First-principles data

crystal & space group & case & method & remark & result \\
\hline
bare NiAl(110) & - & surface Al atom (bonded to 6 Ni and 4 Al, and to O of the adsorbate; level with the adsorbate-free surface's top heavy atom) beside intact adsorbed hexafluoroacetylacetone (enol), coverage 1.08 per nm² & r²SCAN+rVV10 & - & shortest bond length Al-Ni 2.37 Å; longest bond length Al-Ni 2.91 Å; shortest bond length Al-Al 2.80 Å; longest bond length Al-Al 2.95 Å; bond length Al-O (to the adsorbate) 1.89 Å \\
gaseous MnH(CO)4 & - & name: tetracarbonylhydridomanganese & ωB97M-V//ωB97X-D3(BJ) & not checked against measurements & vertical ionization energy 8.56 eV; anion vertical detachment energy 2.29 eV \\
splitting of a free GeCl3 molecule into neutral GeCl2 and Cl fragments & - & - & CCSD(T)//ωB97X-D3(BJ) & not checked against measurements & bond dissociation energy at 0 K 1.88 eV \\
HfF4(100) & - & reaction Hf* + 4 F* + Hhfac(g) → Hf vacancy + HfF3(hfac)(g) + HF(g) at a top Hf atom (originally bonded to 6 F), 1.52 nm² cell & ωB97M-V//r²SCAN+rVV10 & r2SCAN+rVV10 missed its lab check on which materials etch & overall reaction energy per atom removed 3.51 eV \\
LaF3(0001) surface & - & ligand transfer F* + SiHCl(CH3)2 → Cl* + SiHF(CH3)2, which hands Cl to a top La atom (originally bonded to 9 F), periodic surface cell, 1.33 nm² in area & transition-state theory on rev-vdW-DF2//r²SCAN+rVV10 & r2SCAN+rVV10 missed its lab check on barriers & log10 of the rate of crossing the barrier in s⁻¹ (from the gas at 1 Torr, per free site, 150 °C) -2.6; log10 of the rate of crossing the barrier in s⁻¹ (from the gas at 1 Torr, per free site, 250 °C) -2.1; log10 of the rate of crossing the barrier in s⁻¹ (from the gas at 1 Torr, per free site, 350 °C) -1.8; log10 of the rate constant of crossing the barrier in s⁻¹ (from the adsorbed state, 150 °C) 4.6; log10 of the rate constant of crossing the barrier in s⁻¹ (from the adsorbed state, 250 °C) 6.0; log10 of the rate constant of crossing the barrier in s⁻¹ (from the adsorbed state, 350 °C) 6.9 \\
ferroelectric Pca2_1 Hf0.5Zr0.5O2(111) film sandwiched between Ru(0001) electrodes under short-circuit conditions & - & 6 cation planes thick, ordered alloy, hcp Ru strained to fit the film, abrupt single-domain model, polarization counted from cubic fluorite, with 1/2 O added and 1/2 H added for each outermost cation at its top interface, at the top electrode & PBEsol with a finer k-mesh on r²SCAN+rVV10 geometries & the same calculation in r2SCAN+rVV10 missed its lab check; includes any change in the interface's bonding & change in the electron barrier on polarization switching (pointing away from the electrode minus toward it) -0.26 eV \\
AlHf & #63 & native hafnium interstitial (Hf_{i}), lowest-energy non-dumbbell interstitial found, in an open site & PBEsol + dilute-defect thermodynamics with r²SCAN vibrations & not checked against measurements & log10 of the equilibrium concentration per lattice site at 400 °C (stoichiometric crystal) -27.8; log10 of the equilibrium concentration per lattice site at 400 °C (0.2 at.% excess Al) -30.7; log10 of the equilibrium concentration per lattice site at 400 °C (0.2 at.% excess Hf) -25.0 \\
bond scission in adsorbed AlH(N(CH3)3) yielding the adsorbates AlH and N(CH3)3 on the Cu(111) facet & - & - & harmonic transition-state theory on r²SCAN+rVV10//rev-vdW-DF2 & the same calculation in rev-vdW-DF2 missed its lab check on barriers & log10 of the forward rate constant in s⁻¹ (200 °C) 6.0; log10 of the forward rate constant in s⁻¹ (300 °C) 7.3; log10 of the forward rate constant in s⁻¹ (400 °C) 8.2; log10 of the backward rate constant in s⁻¹ (300 °C, per site at unit coverages) 8.7 \\
electron-induced heterolytic cleavage HC3N → CHCC⁻ + N⁺ in the gas phase & - & parent molecule: cyanoacetylene & B2GP-PLYP-D3(BJ)//ωB97X-D3(BJ) & not checked against measurements; a ground state's spin is unsure & thermochemical threshold energy at 0 K 21.13 eV \\
hexagonal TaSi2 & - & (10-10) single crystal, in-plane transport perpendicular to [-12-10], fully diffuse surface scattering (p = 0) & r²SCAN + a Boltzmann size-effect model & not checked against measurements; its bulk resistivity comes from a calculation that missed its lab check & square-wire resistivity at 295 K (5 nm wide) 40.9 μΩ cm; square-wire resistivity at 295 K (10 nm wide) 30.0 μΩ cm; square-wire resistivity at 295 K (20 nm wide) 25.0 μΩ cm \\
gaseous ZnF & - & name: zinc monofluoride & PBE0-D3(BJ)//ωB97X-D3(BJ) & not checked against measurements & vertical ionization energy 9.60 eV; adiabatic ionization energy 9.50 eV; vertical electron affinity 1.76 eV; adiabatic electron affinity 1.88 eV; anion vertical detachment energy 2.06 eV \\
beta-Si3N4 & - & substitutional zinc on the silicon site (Zn_{Si}), BTE-RTA, T = 300 K, q = -2, n_def = 1e20 cm⁻³, carrier-phonon scattering not included & HSE06 (partly with r²SCAN force constants) + T-matrix and Boltzmann transport & the same calculation in r2SCAN missed its lab check on dopants that give free carriers; the defect's scattering is probably a little low; may not be converged in the phonon mesh; this method makes the pure crystal's conductivity far too high & phonon frequency (below which 50% of the heat is carried) 2.6 THz; phonon mean free path (below which 50% of the heat is carried) 550 nm \\
fluorinated wurtzite ZnO(10-10), with 11.9 F per nm² & - & band of the Zn-F stretch of F bonded to two Zn (mixed with the antisymmetric Zn-F stretch of F bonded to two Zn; antisymmetric Zn-F stretch of F bonded to three Zn; one mode per cell), computational cell 1.3 nm² in area & PBEsol & such values missed their lab check in r2SCAN+rVV10 & harmonic wavenumber 392 cm-1 \\
L12 Al3Sc Σ5 (210)[001] symmetric tilt boundary with Ti replacing Al & - & boundary loaded with 0.89 solute atoms per nm² & PBEsol & the functionals differ on the solute's moment & magnetic moment of the Ti solute 0.39 μB \\
O-vacancy defect near the interface of an amorphous HfO2 film on amorphous InGaZnO4 & - & 0.7 Å into the amorphous HfO2 from interface 2, total charge 0, reaction: the O vacancy + H2 → 2 H on its cations & r²SCAN+rVV10 & one path at one site in one model; not checked against measurements & energy of the final state relative to the neutral site alone and H2 in the gas -0.27 eV \\
gaseous NbO(OH)⁺ & - & doublet, cation of: hydroxooxoniobium & ωB97X-D3(BJ) & - & zero-point energy 0.433 eV \\
monoclinic (P21/c) ZrO2 with Y on 6.25% of the cation sites, Ga on 6.25% of the cation sites and compensating vacancies on 3.12% of the O sites & - & stress-free, one quasi-random Zr28Y2Ga2O62 cell & r2SCAN & not checked against measurements & energy relative to the polar Pca21 phase -33.5 meV per formula unit \\
rearranged form of bare C54-TiSi2(001), after adsorbing 23.0 H per nm² & - & removal of one surface atom as SiH4(g), periodic surface cell, 1.57 nm² in area & RPBE//r²SCAN+rVV10 & not checked against measurements; a rebuilt layer, which a real surface needn't reach; an upper bound & removal energy (at the easiest site found, with any ligands taken from the surface) 0.08 eV \\
CH3N(C)CH2CH2N(CH2)CH3* on Al/Co-terminated CoAl(110) & - & - & rev-vdW-DF2 & this method missed its lab check & formation energy (against CH4(g), NH3(g) and H2(g)) 4.82 eV \\
clean W(110) & - & reaction Hf(NMe2)4 → C8H23HfN4* + H* (by C-H scission; Hf(NMe2)4 = tetrakis(dimethylamido)hafnium) at a full inhibitor layer of CF3COOH (bound by CF3COOH → C2OF3* + O* + ½ H2; 3.4 per nm²), 1.48 nm² of surface per supercell & rev-vdW-DF2//r²SCAN+rVV10 & not checked against measurements; from a constrained structure, not a true saddle & transition-state energy (relative to the separated reactants) -1.33 eV; shift of the transition-state energy by the inhibitor (inhibited less uninhibited surface, each at its best site) 1.71 eV \\
bare TiN(100) & - & N atom (in C6H18HfN3; bonded to 2 C and Hf, and to Ti of the surface; one of 2 alike) of the adsorbed product of the step Hf(NMe2)4 → Hf(NMe2)3* + NMe2*, coverage 0.86 per nm² & r²SCAN ΔSCF on r²SCAN+rVV10 geometries & not checked against measurements; the program warned about the relaxation's electronic state; the product may have lower forms; the hole is probably overscreened in this small cell & core-level N 1s binding-energy shift (relative to N bonded to 2 C and Hf in gaseous Hf(NMe2)4, after adding the adsorbate-free surface's work function) -0.90 eV; final-state (screening) part of the N 1s shift (relative to N bonded to 2 C and Hf in gaseous Hf(NMe2)4, after adding the adsorbate-free surface's work function) -1.94 eV \\
In-Ga-Zn oxide (amorphous, 4:2:3 metal atomic ratio) & - & O atom (bonded to 2 In and 2 Zn; 3.40 Å from the defect) at interstitial H (charge -1; as a hydroxyl; nearest metals Ga at 2.3 Å, Zn at 2.5 Å, Zn at 2.5 Å, Zn at 2.5 Å and Ga at 2.6 Å) & r2SCAN & not checked against measurements; a learned potential made the glass; it may ionize in a larger cell; metals trap two of the electrons, and in HSE06 such forms are almost never as stable as charge +1; without the cell's charged background, about 0.2 eV higher per unit of positive charge; with the core hole its sign may differ & initial-state O 1s binding-energy shift (relative to its element's mean in the defect-free film) -0.04 eV; initial-state O 1s binding-energy shift (relative to the same atom without the defect) -0.08 eV \\
amorphous In-Zn-O with In:Zn = 1:3 & - & O atom (neighbours Zn at 1.94 Å (which has 4 O), Zn at 2.05 Å (5 O), In at 2.09 Å (5 O), In at 2.24 Å (5 O); 2.53 Å from the defect) at interstitial H (charge -1; as H on metal; nearest metals Zn at 1.6 Å, Zn at 1.8 Å, In at 2.2 Å, Zn at 2.6 Å and Zn at 3.4 Å) & r2SCAN & not checked against measurements; a learned potential made the glass; usually not the lowest form at this charge; includes a lasting rearrangement of the glass; without the cell's charged background, about 0.2 eV higher per unit of positive charge; with the core hole its sign may differ & initial-state O 1s binding-energy shift (relative to its element's mean in the defect-free film) 0.09 eV; initial-state O 1s binding-energy shift (relative to the same atom without the defect) -0.30 eV \\
amorphous Al2O3 with 7.2 OH/nm² & - & reaction SiPh(OMe)3 → SiPh(OMe)2* + OMe* (SiPh(OMe)3 = trimethoxy(phenyl)silane), supercell area 2.22 nm², p_gas = 10 Pa & transition-state theory on ωB97M-V//r²SCAN+rVV10 & r2SCAN+rVV10 missed its lab check on sticking probabilities; a product has no bond to the surface, and might desorb; one patch of a glass that a learned potential made; the product can fall back, so it assumes a further step that takes 1 s; the slab has a lower form; with estimated vibrations & log10 of the net rate per site in s⁻¹, ignoring competing reactions (150 °C) -7.0; log10 of the net rate per site in s⁻¹, ignoring competing reactions (250 °C) -6.4; log10 of the net rate per site in s⁻¹, ignoring competing reactions (350 °C) -8.0; log10 of the net rate per site in s⁻¹, ignoring competing reactions (450 °C) -9.2 \\